First-principles data

r2SCAN+rVV10 shifted to the HSE06 gap run on KBaBi (P63/mmc) finished: computed E_onset − Eg = 0.79 eV, photon energy at which the direct absorption coefficient reaches 10 μm⁻¹ = 1.70 eV, direct contribution to the absorption coefficient at 589 nm = 20 per μm, limiting efficiency of a 0.5-micrometre-thick solar cell based on the direct absorption spectrum = 5.2 %
r2SCAN+rVV10 shifted to the HSE06 gap run on K2NaRuCl6 (C2/m) finished: computed E_onset − Eg = 0.21 eV, photon energy at which the direct absorption coefficient reaches 10 μm⁻¹ = 4.18 eV, direct contribution to the absorption coefficient at 589 nm = 0.92 per μm, limiting efficiency of a 0.5-micrometre-thick solar cell based on the direct absorption spectrum = 8.4 %
r2SCAN+rVV10 shifted to the HSE06 gap run on V2SiTe4 (P21/c) finished: computed E_onset − Eg = 0.18 eV, photon energy at which the direct absorption coefficient reaches 10 μm⁻¹ = 1.48 eV, direct contribution to the absorption coefficient at 589 nm = 30 per μm, limiting efficiency of a 0.5-micrometre-thick solar cell based on the direct absorption spectrum = 28.6 %
r2SCAN shifted to the HSE06 gap + SOC run on Bi4MgS7 (Cm) finished: computed E_onset − Eg = 0.08 eV, photon energy at which the direct absorption coefficient reaches 10 μm⁻¹ = 1.80 eV, direct contribution to the absorption coefficient at 589 nm = 21 per μm, limiting efficiency of a 0.5-micrometre-thick solar cell based on the direct absorption spectrum = 28.0 %
r2SCAN+rVV10 shifted to the HSE06 gap run on NaIn5Br6 (#12) finished: computed E_onset − Eg = 0.25 eV, photon energy at which the direct absorption coefficient reaches 10 μm⁻¹ = 2.29 eV, direct contribution to the absorption coefficient at 589 nm = 6.5 per μm, limiting efficiency of a 0.5-micrometre-thick solar cell based on the direct absorption spectrum = 23.2 %
r2SCAN+rVV10 shifted to the HSE06 gap run on Ba8As3PBr4 (#166) finished: computed E_onset − Eg = 0.02 eV, photon energy at which the direct absorption coefficient reaches 10 μm⁻¹ = 2.48 eV, direct contribution to the absorption coefficient at 589 nm = 6.8 per μm, limiting efficiency of a 0.5-micrometre-thick solar cell based on the direct absorption spectrum = 26.6 %
r2SCAN shifted to the HSE06 gap run on YAgSnS3 (#12) finished: computed E_onset − Eg = 0.45 eV, photon energy at which the direct absorption coefficient reaches 10 μm⁻¹ = 2.71 eV, direct contribution to the absorption coefficient at 589 nm = 2.5 per μm, limiting efficiency of a 0.5-micrometre-thick solar cell based on the direct absorption spectrum = 16.9 %
r2SCAN+U shifted to the HSE06 gap run on Sr2LaWO6 (#2) finished: computed E_onset − Eg = 0.44 eV, photon energy at which the direct absorption coefficient reaches 10 μm⁻¹ = 1.13 eV, direct contribution to the absorption coefficient at 589 nm = 0.22 per μm, limiting efficiency of a 0.5-micrometre-thick solar cell based on the direct absorption spectrum = 6.1 %
r2SCAN+rVV10 shifted to the HSE06 gap run on K2OsBr2Cl4 (C2/m) finished: computed E_onset − Eg = 0.09 eV, photon energy at which the direct absorption coefficient reaches 10 μm⁻¹ = 1.68 eV, direct contribution to the absorption coefficient at 589 nm = 1.5 per μm, limiting efficiency of a 0.5-micrometre-thick solar cell based on the direct absorption spectrum = 22.7 %
r2SCAN+rVV10 shifted to the HSE06 gap run on Ba3La2UAs6 (#12) finished: computed E_onset − Eg = 0.12 eV, photon energy at which the direct absorption coefficient reaches 10 μm⁻¹ = 1.46 eV, direct contribution to the absorption coefficient at 589 nm = 42 per μm, limiting efficiency of a 0.5-micrometre-thick solar cell based on the direct absorption spectrum = 28.2 %
r2SCAN+rVV10 shifted to the HSE06 gap run on CuS6Br2 (P-1) finished: computed E_onset − Eg = 0.05 eV, photon energy at which the direct absorption coefficient reaches 10 μm⁻¹ = 1.77 eV, direct contribution to the absorption coefficient at 589 nm = 2.8 per μm, limiting efficiency of a 0.5-micrometre-thick solar cell based on the direct absorption spectrum = 28.9 %
r2SCAN shifted to the HSE06 gap run on LaCrPuO6 (#163) finished: computed E_onset − Eg = 0.19 eV, photon energy at which the direct absorption coefficient reaches 10 μm⁻¹ = 2.15 eV, direct contribution to the absorption coefficient at 589 nm = 4.6 per μm, limiting efficiency of a 0.5-micrometre-thick solar cell based on the direct absorption spectrum = 19.5 %
r2SCAN+U shifted to the HSE06 gap run on PuVO3 (#2) finished: computed E_onset − Eg = 0.04 eV, photon energy at which the direct absorption coefficient reaches 10 μm⁻¹ = 2.58 eV, direct contribution to the absorption coefficient at 589 nm = 0.00 per μm, limiting efficiency of a 0.5-micrometre-thick solar cell based on the direct absorption spectrum = 11.7 %
r2SCAN shifted to the HSE06 gap run on Ac2NHTe (#119) finished: computed E_onset − Eg = 0.50 eV, photon energy at which the direct absorption coefficient reaches 10 μm⁻¹ = 3.42 eV, direct contribution to the absorption coefficient at 589 nm = 1.0 per μm, limiting efficiency of a 0.5-micrometre-thick solar cell based on the direct absorption spectrum = 15.2 %
r2SCAN shifted to the HSE06 gap run on Sr5V2N6 (#15) finished: computed E_onset − Eg = 0.11 eV, photon energy at which the direct absorption coefficient reaches 10 μm⁻¹ = 1.42 eV, direct contribution to the absorption coefficient at 589 nm = 17 per μm, limiting efficiency of a 0.5-micrometre-thick solar cell based on the direct absorption spectrum = 29.4 %
r2SCAN+U shifted to the HSE06 gap run on FeMoO4 (#5) finished: computed E_onset − Eg = 0.10 eV, photon energy at which the direct absorption coefficient reaches 10 μm⁻¹ = 2.62 eV, direct contribution to the absorption coefficient at 589 nm = 7.2 per μm, limiting efficiency of a 0.5-micrometre-thick solar cell based on the direct absorption spectrum = 27.4 %
r2SCAN+rVV10 shifted to the HSE06 gap run on Cu4HfTe4 (I-42m) finished: computed E_onset − Eg = 0.26 eV, photon energy at which the direct absorption coefficient reaches 10 μm⁻¹ = 2.60 eV, direct contribution to the absorption coefficient at 589 nm = 0.00 per μm, limiting efficiency of a 0.5-micrometre-thick solar cell based on the direct absorption spectrum = 14.4 %
r2SCAN+rVV10 shifted to the HSE06 gap run on Rb3Np2PuSe6 (#12) finished: computed E_onset − Eg = 0.09 eV, photon energy at which the direct absorption coefficient reaches 10 μm⁻¹ = 1.87 eV, direct contribution to the absorption coefficient at 589 nm = 10 per μm, limiting efficiency of a 0.5-micrometre-thick solar cell based on the direct absorption spectrum = 25.3 %
r2SCAN+rVV10 shifted to the HSE06 gap run on KScSe2 (#166) finished: computed E_onset − Eg = 0.82 eV, photon energy at which the direct absorption coefficient reaches 10 μm⁻¹ = 3.21 eV, direct contribution to the absorption coefficient at 589 nm = 0.00 per μm, limiting efficiency of a 0.5-micrometre-thick solar cell based on the direct absorption spectrum = 2.4 %
r2SCAN+rVV10 shifted to the HSE06 gap run on C14H8N2O6U (P-1) finished: computed E_onset − Eg = 0.14 eV, photon energy at which the direct absorption coefficient reaches 10 μm⁻¹ = 3.33 eV, direct contribution to the absorption coefficient at 589 nm = 0.00 per μm, limiting efficiency of a 0.5-micrometre-thick solar cell based on the direct absorption spectrum = 5.3 %
r2SCAN shifted to the HSE06 gap run on Ag2MgSnS4 (#82) finished: computed E_onset − Eg = 0.10 eV, photon energy at which the direct absorption coefficient reaches 10 μm⁻¹ = 2.97 eV, direct contribution to the absorption coefficient at 589 nm = 1.3 per μm, limiting efficiency of a 0.5-micrometre-thick solar cell based on the direct absorption spectrum = 21.2 %
r2SCAN shifted to the HSE06 gap + SOC run on RaSrBiAt (#160) finished: computed E_onset − Eg = 0.21 eV, photon energy at which the direct absorption coefficient reaches 10 μm⁻¹ = 1.73 eV, direct contribution to the absorption coefficient at 589 nm = 15 per μm, limiting efficiency of a 0.5-micrometre-thick solar cell based on the direct absorption spectrum = 20.3 %
r2SCAN+rVV10 shifted to the HSE06 gap run on TlPuS2 (#194) finished: computed E_onset − Eg = 0.97 eV, photon energy at which the direct absorption coefficient reaches 10 μm⁻¹ = 2.89 eV, direct contribution to the absorption coefficient at 589 nm = 0.00 per μm, limiting efficiency of a 0.5-micrometre-thick solar cell based on the direct absorption spectrum = 5.5 %
r2SCAN shifted to the HSE06 gap + SOC run on Tl3OAt (#194) finished: computed E_onset − Eg = 0.03 eV, photon energy at which the direct absorption coefficient reaches 10 μm⁻¹ = 1.90 eV, direct contribution to the absorption coefficient at 589 nm = 22 per μm, limiting efficiency of a 0.5-micrometre-thick solar cell based on the direct absorption spectrum = 31.9 %
r2SCAN+rVV10 shifted to the HSE06 gap run on BaAgAs (I41md) finished: computed E_onset − Eg = 0.17 eV, photon energy at which the direct absorption coefficient reaches 10 μm⁻¹ = 1.73 eV, direct contribution to the absorption coefficient at 589 nm = 25 per μm, limiting efficiency of a 0.5-micrometre-thick solar cell based on the direct absorption spectrum = 15.0 %
r2SCAN shifted to the HSE06 gap run on Zr2RuPdBi2 (#122) finished: computed E_onset − Eg = 0.48 eV, photon energy at which the direct absorption coefficient reaches 10 μm⁻¹ = 1.74 eV, direct contribution to the absorption coefficient at 589 nm = 33 per μm, limiting efficiency of a 0.5-micrometre-thick solar cell based on the direct absorption spectrum = 19.8 %
r2SCAN+rVV10 shifted to the HSE06 gap run on β-As2Te3 finished: computed E_onset − Eg = 0.12 eV, photon energy at which the direct absorption coefficient reaches 10 μm⁻¹ = 0.92 eV, direct contribution to the absorption coefficient at 589 nm = 150 per μm, limiting efficiency of a 0.5-micrometre-thick solar cell based on the direct absorption spectrum = 14.7 %
r2SCAN+rVV10 shifted to the HSE06 gap run on Sr2SnGeTe4 (#10) finished: computed E_onset − Eg = 0.26 eV, photon energy at which the direct absorption coefficient reaches 10 μm⁻¹ = 2.19 eV, direct contribution to the absorption coefficient at 589 nm = 6.1 per μm, limiting efficiency of a 0.5-micrometre-thick solar cell based on the direct absorption spectrum = 21.6 %
r2SCAN shifted to the HSE06 gap run on YNbON2 (#26) finished: computed E_onset − Eg = 0.36 eV, photon energy at which the direct absorption coefficient reaches 10 μm⁻¹ = 2.89 eV, direct contribution to the absorption coefficient at 589 nm = 0.00 per μm, limiting efficiency of a 0.5-micrometre-thick solar cell based on the direct absorption spectrum = 9.9 %
r2SCAN shifted to the HSE06 gap run on CsCuPdF5 (#74) finished: computed E_onset − Eg = 0.09 eV, photon energy at which the direct absorption coefficient reaches 10 μm⁻¹ = 3.88 eV, direct contribution to the absorption coefficient at 589 nm = 0.00 per μm, limiting efficiency of a 0.5-micrometre-thick solar cell based on the direct absorption spectrum = 6.6 %
r2SCAN+rVV10 shifted to the HSE06 gap run on CsRbAgP (Ama2) finished: computed E_onset − Eg = 0.33 eV, photon energy at which the direct absorption coefficient reaches 10 μm⁻¹ = 2.42 eV, direct contribution to the absorption coefficient at 589 nm = 1.9 per μm, limiting efficiency of a 0.5-micrometre-thick solar cell based on the direct absorption spectrum = 21.9 %
r2SCAN+U shifted to the HSE06 gap run on Ac2NiOsO8 (#2) finished: computed E_onset − Eg = 0.04 eV, photon energy at which the direct absorption coefficient reaches 10 μm⁻¹ = 1.41 eV, direct contribution to the absorption coefficient at 589 nm = 12 per μm, limiting efficiency of a 0.5-micrometre-thick solar cell based on the direct absorption spectrum = 31.6 %